Computed values

With PET-OMat-S (machine-learned potential), we obtain for NbP (P-6m2) (on the lattice of MoP) a single-crystal elastic constant C44 of 247.7 GPa, a Poisson's ratio from the Hill-averaged bulk and shear moduli of 0.292, a longitudinal wave velocity of the polycrystalline aggregate of 8.031 km/s, a polycrystalline shear wave velocity of 4.356 km/s and a Debye temperature Θ_D from the average sound velocity of 593.5 K.
Calculations on trigonal PdTl2Si2 (P-3m1) with PET-OMAD-S (machine-learned potential) yield a single-crystal elastic constant C44 of 3.91 GPa and a Poisson's ratio from the Hill-averaged bulk and shear moduli of 0.412.